Calculated properties

Crystal; Symmetry; System; Functional; Remark; Result
non-crystalline HfF₄; -; ligand transfer F* + SiBr4 → Br* + SiFBr3, which hands Br to a top Hf atom (originally bonded to 6 F), 1.39 nm² slab cell; transition-state theory on ωB97M-V//r2SCAN+rVV10; "r2SCAN+rVV10 missed its lab check on barriers; one site of one small amorphous model"; "log10 of the gas-surface reaction rate per open site in s⁻¹ at 1 Torr and 150 °C, gas phase as the initial state -3.3; log10 of the gas-surface reaction rate per open site in s⁻¹ at 1 Torr and 250 °C, gas phase as the initial state -2.8; log10 of the gas-surface reaction rate per open site in s⁻¹ at 1 Torr and 350 °C, gas phase as the initial state -2.4; log10 k (k in s⁻¹) at 150 °C, starting from the adsorbed state 2.1; log10 k (k in s⁻¹) at 250 °C, starting from the adsorbed state 4.0; log10 k (k in s⁻¹) at 350 °C, starting from the adsorbed state 5.2"
α-cristobalite SiO2(101) with 4.9 single silanols per nm²; -; "N atom (in C4H12N2Sb; bonded to 2 C and Sb; one of 2 alike) of the adsorbed product of the step O-H* + Sb(NMe2)3 → O-Sb(NMe2)2* + HNMe2, coverage 0.61 per nm²"; HSE06 ΔSCF on r2SCAN+rVV10 geometries; "its lab check passed, but had no case like this; the product may have lower forms; less sure, as electrons probably drifted into a level that the hole pulls down"; N 1s binding energy (referenced to the vacuum level of the adsorbate-free surface, calibrated to one measured line) 403.91 eV
amorphous Ga₂O₃ (a-Ga₂O₃); -; "Ga atom (bonded to 4 O; 3.90 Å from the defect) at an O vacancy holding one H (charge +1; as H on metal; the missing O was bonded to 3 Ga; nearest metals Ga at 1.9 Å, Ga at 2.0 Å, Ga at 2.4 Å, Ga at 2.8 Å and Ga at 3.6 Å)"; r2SCAN meta-GGA; "such values missed their lab check; a learned potential made the glass"; "C_Q(⁷¹Ga) -11.0 MHz; electric field gradient asymmetry parameter 0.64"
(2×1)-reconstructed Si₀.₅Ge₀.₅(100) surface with each dimer atom terminated by one chlorine atom; -; "etch step (*Ge)(*Si)GeCl2 + HCl(g) → (*Ge)GeCl3 + *SiH (HCl breaking the Ge-Si back bond; once the site has reacted with 1 Cl2), reacting Ge with initial Ge–Cl 2.18, 2.27 Å, Ge–Si 2.44 Å and Ge–Ge 2.52 Å, 2.44 Å bond cleaved, 1.22 nm² supercell"; r2SCAN+rVV10; "includes the strain of a crowded layer; one random arrangement of the alloy"; "product Ge-Cl bond length (new bond) 2.21 Å; product Si-H bond length (new bond) 1.49 Å"
reaction Cu(P(CH3)3)(Cp)* + H* → Cu(P(CH3)3)* + CpH* on Cu(111); -; -; optB88-vdW//rev-vdW-DF2; this method puts whole depositions too far uphill; surface reaction energy ΔE, each adsorbate in its own cell 0.13 eV
aqueous conversion of [CeO(C2H5NO2)(H2O)5]²⁺ (pentagonal bipyramidal, singlet, ligand bound by 1 carboxyl O, protonated at amine N) to [CeO(C2H5NO2)(H2O)4]²⁺ (pentagonal bipyramidal, singlet, ligand bound by 2 carboxyl O, protonated at amine N); -; "balanced by liquid water; ligand, in any protonation state: glycinate"; ωB97M-V/SMD//B3LYP-D4 with 12 explicit outer waters and a learned potential's vibrations; "not checked against measurements; unsure by about 10 kJ/mol; a species may have a lower form"; standard Gibbs energy change (ΔG°, 25 °C) 10.0 kJ/mol
perovskite SrZrO₃ supercell of 8 formula units with 1 Zr replaced by Zn and 1 O removed; -; zero-stress geometry in P1, lowest-energy atomic arrangement found, axes chosen so that apc ≤ bpc ≤ cpc; r2SCAN+rVV10; "not checked against measurements; includes local shifts around the defects"; "average Zr polar off-centering along a 0.039 Å; average Zr polar off-centering along b 0.013 Å; mean Zr polar displacement along the c axis 0.005 Å; ionic polarization P_ion (nominal charges) 4.8 μC/cm2"
reaction Rh(acac)(cod)* → Rh(cod)* + acac* on Rh(211) precovered with 11.2 H per nm²; -; 1.78 nm² cell, acac: acetylacetonate, cod: 1,5-cyclooctadiene; harmonic transition-state theory on RPBE//rev-vdW-DF2; "only an estimate, as no saddle converged; may be too fast, as any rise to the separated fragments isn't counted; the reactant is unbound in this method, so this means little"; "log₁₀ of the forward rate constant kf (s⁻¹) at 200 °C 13.0; log₁₀ of the forward rate constant kf (s⁻¹) at 300 °C 13.1; log₁₀ of the forward rate constant kf (s⁻¹) at 400 °C 13.1"
hydroxylated m-HfO₂ (001) bearing 7.6 bridge-bonded OH groups per nm²; -; one impact of a neutral 25 eV Ar atom, incident along the normal, aimed at a point 0.1 Å from the highest Hf atom, on a line that passes 1.83 Å from O at the top and 1.78 Å from O 0.3 Å below the top, slab at 0 K, at the moment of the greatest force on the projectile; r2SCAN+rVV10 on r2SCAN geometries; "not checked against measurements; one trajectory, not a mean"; potential energy change ΔE_pot from the resting slab and far-off projectile 19.32 eV
O vacancy near the interface of Hf₀.₅Zr₀.₅O₂/SiO₂ on Si(001); -; 0.1 Å into the amorphous SiO2 from interface 2, the first interface of SiO2 with Hf0.5Zr0.5O2, at a site bonded to 1 Hf + 1 Si + 1 Zr, Fermi level at the VBM of Si, against O2 molecules; HISS; "one site in one model; not checked against measurements"; "E_f (q = +1) 5.36 eV; E_f (q = 0) 6.67 eV"
gaseous TaCl4(O2CH); -; name: tetrachloro(formato)tantalum; binary-encounter-Bethe (BEB) theory on G0W0 levels//ωB97X-D3(BJ); not checked against measurements; "total electron-impact ionization cross section at the peak 22.2 Å²; E(σ_max) for electron-impact ionization 76 eV"
gas-phase abstraction pathway from Ta(CH₃O)₅ + CH₃ to Ta(CH₃O)₄(HCHO) + CH₄; -; -; transition-state theory with Eckart tunneling on PBE0-D3(BJ)//ωB97X-D3(BJ); not checked against measurements; "log10 k_HPL at 100 °C (k in cm³/molecule/s) -16.7; log10 k_HPL at 200 °C (k in cm³/molecule/s) -16.2; log10 k_HPL at 300 °C (k in cm³/molecule/s) -15.7; log10 k_HPL at 400 °C (k in cm³/molecule/s) -15.4"
SiH₂Cl adsorption on CoSi(100) terminated by both Co and Si, bearing 1.9 preadsorbed ethylcyclopentadienyl ligands per nm²; -; slab cell with a surface area of 1.56 nm²; rev-vdW-DF2; -; "net adsorbate charge (Bader partitioning of the electron density) -0.13 e; Δφ on adsorption 0.07 eV; maximum harmonic vibrational wavenumber of the adsorbate 2120 cm^-1"
GaAs(110), clean surface; -; "band of the rock of CH3 bonded to N (mixed with the umbrella of CH3 bonded to Si; the higher in wavenumber of 2 such; one mode per cell) at the reacting site after the step SiMe3(NMe2) → SiMe3* + NMe2*, 1.4 nm² per periodic cell"; r2SCAN+rVV10; "not checked against measurements; the product may have lower forms"; IIR per cell (E ⊥ surface) 5.5 km/mol
cubic Sc₂O₃; Ia3̄; Al on the Sc site (Al_Sc), Sc site surrounded by 6 O atoms averaging 2.12 Å away, m_tot(q = +1) = 1 μB, m_tot(q = 0) = 0 μB, q = 0 not in its ground-state configuration; HISS; this method missed its lab check; "trap level Et − Ev (0/+) 1.26 eV; donor ionization energy (0/+) 5.40 eV"
a-InGaZnO (In:Ga:Zn = 2:3:1); -; In atom (bonded to 6 O at 2.08 to 2.47 Å), pristine, quenched model 3; r2SCAN meta-GGA; "such values missed their lab check, which had only other elements; a learned potential made the glass"; "QCC C_Q for In-115 -86 MHz; electric field gradient asymmetry parameter 0.89"
zinc-blende SiC; -; B–B defect pair (B_C–B_C), 3C polytype, charge +1, spin 1/2, about Cs symmetry, nucleus: C with 4 Si at 1.89 to 1.90 Å, 2.97 Å from the atom with the most spin; HSE06 hybrid DFT; probably depends on the cell's size; "¹³C hyperfine A-tensor eigenvalue closest to zero 8.72 MHz; intermediate-magnitude principal value of the ¹³C hyperfine tensor 10.3 MHz; ¹³C hyperfine principal value Azz (largest in magnitude) 45.8 MHz; core-polarization correction to the ¹³C Fermi-contact hyperfine coupling -14.7 MHz"
Br-covered Si(100)-p(2×1) with all dimers doubly occupied (one Br per dimer Si); -; "Al atom (in CH3AlCl; bonded to C and Cl, and to Br of the surface) of reacted AlMe2Cl (split into CH3AlBrCl (with Br from the slab, with no bond to the surface) and CH3 (on Si)), surface coverage 0.85 nm⁻²"; r2SCAN ΔSCF on r2SCAN+rVV10 geometries; "not checked against measurements; other products may be lower"; "Al 2p3/2 photoelectron binding-energy shift ΔEb, taking Al bonded to 2 C and Cl in gaseous AlCl(CH3)2 as zero -0.89 eV; initial-state part of the Al 2p3/2 binding-energy shift relative to Al bonded to 2 C and Cl in gas-phase AlMe2Cl 0.72 eV; relaxation part of the Al 2p3/2 core-level binding-energy shift relative to Al with 2 C and Cl neighbors in isolated gas-phase (CH3)2AlCl -1.61 eV"
amorphous GaZnO_x (Ga/Zn = 1/2); -; "Zn atom (bonded to 4 O; 3.79 Å from the defect) at an O vacancy holding two H (charge +2; as one H on metal and a hydroxyl; the missing O was bonded to 2 Ga and 1 Zn; nearest metals Ga at 1.9 Å, Ga at 1.9 Å, Ga at 2.9 Å, Zn at 3.0 Å and Zn at 3.3 Å)"; LAK on r2SCAN geometries; "such values missed their lab check; a learned potential made the glass; the sign means little, as η is near 1"; nuclear quadrupole coupling constant C_Q of ⁶⁷Zn -16.3 MHz
MgO(100) slab, bare before O was replaced by 2 Cl at 0.7 per nm²; -; recoil ejection of MgCl from the surface, collective outward surface-normal recoil of 15.18 eV on MgCl with its co-shared ligands, 4 Mg-O and 3 Cl-Mg substrate bonds, Mg 2.45 Å below the highest atom, 1.41 nm² cell, 0 K, one trajectory; r2SCAN molecular dynamics; -; "net rise of the MgCl over the first 7.74 fs 0.540 Å; net rise of the MgCl over the first 15.67 fs 1.06 Å; net rise of the MgCl over the first 23.95 fs 1.56 Å; net rise of the MgCl over the first 32.64 fs 2.04 Å; net rise of the MgCl over the first 43.32 fs 2.56 Å; net rise of the MgCl over the first 54.63 fs 3.03 Å"
amorphous InGaZnO₄ (a-InGaZnO₄); -; "O atom (bonded to 1 Ga and 2 Zn; 3.17 Å from the defect) at an O vacancy with one H 2.2 Å away (charge -1; as H on metal; the missing O was bonded to 1 In, 1 Ga and 1 Zn; the metals nearest to the vacant site are In at 1.6 Å, Ga at 1.7 Å, Zn at 2.5 Å, Zn at 2.7 Å and Ga at 3.7 Å)"; r2SCAN meta-GGA; "such values missed their lab check; a learned potential made the glass; metals trap two of the electrons, and in HSE06 such forms are almost never as stable as charge +1"; "nuclear quadrupole coupling constant C_Q of ¹⁷O 4.19 MHz; electric field gradient asymmetry parameter 0.81"
Co; P6₃/mmc; under (112̄2)[112̄3̄] shear, all other stress components relaxed; DFT (PBEsol); -; "relative change in shear-plane spacing at 1.4% shear strain 0.0 %; relative change in shear-plane spacing at 3.5% shear strain 0.2 %; relative change in shear-plane spacing at 7% shear strain 0.8 %; relative change in shear-plane spacing at 8.8% shear strain 1.4 %; relative change in shear-plane spacing at 10.5% shear strain 2.2 %; relative change in shear-plane spacing at 11.2% shear strain 2.6 %"
Os-Al compound OsAl; Pm3̄m; vacancy-mediated migration of Sc, substitutional on the Al site, paired with an Al vacancy, chemical potentials limited by the elemental phases or spontaneous vacancy formation, competing compounds neglected; optB86b-vdW on r2SCAN geometries; "the same calculation in r2SCAN missed its lab check; an upper bound; diffusion in real samples may be far faster"; "diffusion activation energy at the equilibrium vacancy concentration under Os-rich conditions 5.81 eV; diffusion activation energy at the equilibrium vacancy concentration under Al-rich conditions 6.54 eV"
Ga dangling bond with three As back-bonds plus an added F atom near the interface between HfO₂ and GaAs(110); -; GaAs side of interface 2, the lower (110) face of GaAs against HfO₂, 0.9 Å in; HSE06 hybrid DFT; "one site in one model; the site was built around H, so may be tight; a lower structure may be missing; the passivant also bonds to other atoms; not checked against measurements"; "fluorine binding energy (positive when bound, relative to the free atom) for a charge-conserving reaction at q = 0 5.35 eV; F binding energy Eb (free-atom reference, EF at the GaAs VBM, positive = bound) 4.23 eV; Eb vs. free F atom (EF = Ev + Eg/2 in GaAs, > 0 if bound) 4.86 eV; binding energy with respect to free atomic fluorine for a Fermi level at the GaAs conduction-band edge (positive means favourable) 5.24 eV"
near-interface Si vacancy bearing 3 H atoms in the Si₄O₅N₂/Si(001) stack; -; located in Si, interface 1 at a distance of 3.4 Å; HISS; "one site in one model; shallow levels aren't counted"; "thermodynamically stable charge state with the Fermi level at the Si valence band maximum 1 e; stable charge state at the Si CBM -1 e"
LiF surface with (100) orientation; -; ligand transfer F* + BCl3 → Cl* + BFCl2, which hands Cl to a top Li atom (originally bonded to 5 F), 1.18 nm² slab cell; rev-vdW-DF2//r2SCAN+rVV10; not checked against measurements; "energy of the most strongly bound state found relative to the separated reactants -0.83 eV; reaction energy from the most strongly bound state found to the separated products 0.65 eV"
beta-Si₃N₄; P6₃/m; Pd on the Si site (Pd_Si), charge -2, spin 1, about Cs symmetry, nucleus: N with 3 Si at 1.74 to 1.76 Å, 3.0 Å from the atom with the most spin; HSE06 hybrid DFT; -; PAW-sphere p spin population of the atom 0.019 electrons
ZnS; F-43m; N on S's site at the S core of the 30° Shockley partial, Burgers vector 1/6⟨112⟩, line along ⟨110⟩, glide plane (111), core structure: glide set, unreconstructed, one defect per 15.2 Å of line; HSE06 on r2SCAN geometries; not checked against measurements; "most stable charge state at the dislocation core with the Fermi level at mid-gap 1 e; most stable charge state in the bulk with the Fermi level at mid-gap -1 e; Fermi level above the bulk VBM at which the defect in the bulk changes between charge states 0 and -1 0.15 eV"
Hf-doped α-Ga₂O₃ (R-3c) with 6.25% of the Ga sites substituted (2.6×10²¹ cm⁻³); -; periodic dopants in the neutral charge state, lattice vectors of the r2SCAN-relaxed undoped host, spin-orbit effects omitted; TASK on r2SCAN geometries; not checked against measurements; number of free electrons per dopant atom 1
wurtzite GaN; P6₃mc; Be–Mg defect pair (Be_Ga–Mg_Ga), total magnetic moment 0 μB for q = 0 and 1 μB for q = -1; HISS; "one charge is never the lowest (negative U); the spin is unsure; from an extrapolated curve; such values missed their lab check"; "E(q = 0, Req of q = -1) − E(q = 0, Req of q = 0) 1.50 eV; E(q = -1, Req of q = 0) − E(q = -1, Req of q = -1) 4.20 eV"
amorphous In-Ga oxide (In:Ga = 1:1); -; "Ga atom (bonded to 5 O; 3.47 Å from the defect) at an O vacancy holding one H (charge -1; as H on metal; the missing O was bonded to 2 In and 2 Ga; nearest metals Ga at 2.3 Å, In at 2.3 Å, Ga at 2.5 Å, In at 2.7 Å and Ga at 2.8 Å)"; LAK on r2SCAN geometries; "such values missed their lab check; a learned potential made the glass; it may ionize in a larger cell; metals trap two of the electrons, and in HSE06 such forms are almost never as stable as charge +1"; C_Q(⁷¹Ga) -8.5 MHz
C_Si near the interface of SiO₂ with the polar (0001) and (000-1) faces of 4H-SiC; -; 2.3 Å into the amorphous SiO2 from interface 2, the C face, (000-1), of 4H-SiC against SiO2, at a site bonded to 4 O, Fermi level at the VBM of 4H-SiC, against graphite and Si; r2SCAN meta-GGA; "one site in one model; includes a wider rearrangement of the stack; involves a charge that breaks a bond of the interface's own; not converged with the cell's size; not checked against measurements"; "E_f (q = -1) 9.85 eV; E_f (q = -2) 11.98 eV"